bare ruthenium (0001) substrate, band of the C-C stretch of CH bonded to two C and Ru (mixed with the bend of CH bonded to two C and Ru; the highest in wavenumber of 4 such; one mode per cell) at the reacting site after the step C5H5* → C5H4* + H* (earlier: Cp is adsorbed alone), 1.0 nm² supercell / rev-vdW-DF2 (remark: the product may have lower forms) / average bond length for the stretching mode: 1.425 Å
bare Al(111), surface Al atom (bonded to H and 7 Al; 0.2 Å above the adsorbate-free surface's top heavy atom) beside the adsorbed product of the step H2O → OH* + H* (H2O dissociates at a bond to H), coverage 0.91 per nm² / r2SCAN on r2SCAN+rVV10 geometries (remark: the product may have lower forms) / ground-state q_Bader(Al): 0.69 e / final-state partial charge on Al from Bader analysis, including the charge of the core hole: -0.77 e
layered hexagonal (held flat) GaN with Be on 4.17% of the cation sites and Ge on 4.17% of the cation sites, stress-free, one quasi-random Ga44Be2Ge2N48 cell / HSE06 on r2SCAN+rVV10 geometries (remark: this method missed its lab check) / calculated band-gap energy (counting any defect levels): 2.72 eV
H-covered Si(111) with one adatom bound to each topmost Si, etch step (*Si)GeH2(OH) + H(g) → *Si• + GeH3(OH)(g) (H• breaking the last Ge-Si back bond, from the Ge side), 1.15 nm² supercell / HSE06-D3(BJ)//r2SCAN+rVV10 (remark: this method missed its lab check on barriers; a lower path may exist; for an etchant aimed at that atom, though a free one may go elsewhere; semilocal DFT tends to lower or remove radicals' barriers) / barrier height ΔE‡ above the adsorbed pre-reaction complex: 0.16 eV / transition state energy ETS referenced to the free reactants: 0.14 eV / backward barrier from the surface-bound products: 1.12 eV / overall activation barrier including desorption (largest uphill energy difference from any state to a later one): 0.34 eV
C2H4 on Rh(100), 1.16 nm² surface supercell / r2SCAN+rVV10//rev-vdW-DF2 (remark: at best metastable in rev-vdW-DF2; a forced packing, past saturation) / coverage-averaged adsorption energy at 7.7/nm², per adsorbate, negative when stable: -0.69 eV
sublimation 1/2 Li2(hmds)2(C5H10O)2(s) → LiC11H28NOSi2(g) (C5H10O has SMILES C1CCOCC1), molecular solid, P21/c, 4 f.u. per primitive cell / r2SCAN-D4//rev-vdW-DF2 (remark: the same calculation in rev-vdW-DF2 missed its lab check on differences between like compounds) / energy of sublimation in the static-lattice approximation: 161.8 kJ/mol / latent heat of sublimation at 298 K, estimated by subtracting 2RT from the static energy: 156.9 kJ/mol
solution-phase SiH(NH2)2-H (in H2O), dash indicates the target bond, before onset of attack / ωB97M-V/SMD//B3LYP-D4 / WBI(Si–H_leaving): 0.90 / IAO partial charge of the central Si: 1.24 e / leaving-hydrogen IAO charge: -0.20 e / highest occupied molecular orbital (HOMO) energy: -9.402 eV / lowest unoccupied MO energy (orbital may be spatially diffuse): 1.186 eV
the reactant complex of the gas-phase ligand exchange ScBr3 + SiCl4 → ScBr2Cl + SiBrCl3, singlet / ωB97X-D3(BJ) / ΔS(298 K, 1 bar) relative to separated reactants: -147.1 J/(mol K) / Hirshfeld fragment charge (first reactant): -0.31 e
vdW bilayer of GaS with zero twist angle and AbbA BccB stacking, under +4% biaxial strain, stacking listed bottom to top, anions in uppercase / rev-vdW-DF2 (remark: not checked against measurements) / interlayer separation measured between the facing planes of atoms: 3.065 Å / electrostatic potential of the top vacuum region relative to the bottom one: -0.6 mV / interlayer shear frequency ωS in the rigid-layer model: 17.5 cm⁻¹ / rigid-layer breathing mode frequency: 30.6 cm⁻¹ / change in average atomic-site electrostatic potential from the bottom layer to the top layer: -1.2 mV
α-Al2O3 (space group R-3c), C_Al–Hf_Al center, charge +2, atom: C with 3 O at 1.30 Å, part of the defect / r2SCAN / C Bader charge q (ground state): 2.30 e
cubic CoSi (space group P213), B randomly substituted for Si, defect site fraction 6.2/100 overall, 12% on Si sites, spin-polarized with FM initial guess / PBEsol / RMS atomic displacement from lattice sites: 0.07 Å / largest principal strain against the perfect crystal at equal volume, in any cell, uncertain by up to 2 points: 0.3 %
MgO, point defect Ge_Mg, charge +1, spin 1/2, about Oh symmetry, nucleus: Ge with 6 O at 2.07 to 2.11 Å, part of the defect and with the most spin / r2SCAN on HSE06 geometries (remark: this charge is never the stable one) / germanium-73 quadrupole coupling constant (QCC): 0.00 MHz / spin density integrated over the atom's Voronoi cell: 0.352 electrons